Calculated properties

We ran r²SCAN on RbSeO2F (P3_1) and found that its high-frequency dielectric constant ε∞ (r2SCAN) is 2.74.
When Ti2MoCd intermetallic (P4/mmm) is calculated with linear response in PBEsol, the electron-phonon coupling strength is 0.46.
We ran r²SCAN on Li5NBr2 (Immm) and found that its high-frequency dielectric constant is 3.45, its frequency of the lowest-lying optical mode is 82 cm⁻¹, its top of the phonon spectrum at Γ with the LO–TO correction applied is 685 cm⁻¹ and its Pekar factor 1/ε∞ − 1/ε_0 is 0.160.
When Cs2TeSe2S2 (C2/m) is calculated with r²SCAN+rVV10, the formation energy with respect to competing phases is 9 meV/atom.
We ran r²SCAN on ThSn intermetallic (Fm-3m) and found that its resistivity ρ at 300 K is 36 μΩ cm.
We ran r²SCAN+rVV10 on PbZnTe2 (P3m1) and found that its low-frequency dielectric constant is 20.
We ran r²SCAN+rVV10 on As4Te3S3 (P-1) and found that its magnetic moment per atom is 0.0 μB per atom.
As measured, ThSn3 (Pm-3m) has a density of 9.3 g/cm³ (L12, 298 K, X-ray powder diffraction). When AuCu3-type ThSn3 is calculated with r²SCAN, the D_calc is 9.15 g/cm3, the formation energy with respect to competing phases is 19 meV/atom, the atomisation energy per atom is 4.35 eV atom⁻¹ and the density of states at the Fermi energy is 0.69 per eV per atom.
When Li2CdGeO4 (Pmn2_1) is calculated with GGA-PBE, the electron effective mass m* is 0.37 mₑ.
We ran PET-OMAD, Reuss's bound at 300 K (on a structure that the potential relaxed and DFT didn't) on LiSrPd intermetallic (P4/nmm) and found that its Reuss-averaged bulk modulus BR at 300 K (ML potential) is 30 GPa.
When Ba4(O2)Br6 (Cmc21) is calculated with r²SCAN+rVV10, the atomic volume is 32 Å³/atom.
When Pb3IBrF4 (I4mm) is calculated with r²SCAN+rVV10, the E_form is -2.0 eV atom⁻¹.
We ran DD-r²SCANH with spin-orbit coupling on CsClF2 (R-3m) and found that its DD-r2SCANH minimum direct gap minus fundamental gap is 0.11 eV.
We ran r²SCAN on strontium mercury silicide (Sr6Hg4Si) (P4/mmm) and found that its atomic volume is 33 Å³/atom.
We ran G0W0@r²SCAN (with r²SCAN's spin-orbit coupling added) on Rb2AuBrF8 (Immm) and found that its calculated spin-orbit-corrected G0W0 minimum direct gap is 6.29 eV and its calculated G0W0+SOC direct–fundamental gap difference is 0.03 eV.
When niobium vanadium sulfide (Nb5V4S) (Amm2) is calculated with r²SCAN, the magnetic moment per atom is 0.0 μB per atom.
We ran HSE06 on Ba2H2ICl (P4mm) and found that its calculated band gap Eg is 4.2 eV.
When La2Ru4BP3 (P4mm) is calculated with r²SCAN with the coupling to phonons, the Sommerfeld constant γ from r2SCAN is 19.43 mJ/(mol K²).
We ran r²SCAN on potassium gadolinium iridium hydride (KGdIrH6) (F-43m) and found that its atomic volume is 11 Å³/atom.
When Ca3Cu2O4Br2 (I4/mmm) is calculated with optB86b-vdW, the atomic volume is 16 Å³/atom.
We ran r²SCAN, for one domain at 0 K on Bi2(IO3)3(IO4) (P2_12_12_1) and found that its abs(d33) is 0.0 pC/N.
When CsPSe3 (C2/c) is calculated with r²SCAN+rVV10, the D_calc is 4.06 g/cm3, the formation energy with respect to competing phases is 62 meV/atom and the atomisation energy per atom is 3.10 eV atom⁻¹.
When CsGeI3 (R3m) is calculated with r²SCAN, the high-frequency dielectric constant ε∞ (r2SCAN) is 6.82.
When rubidium mercury tantalum fluoride (RbHg2TaF8) (P-31c) is calculated with HSE06, the magnetic moment per atom is 0.0 μB per atom.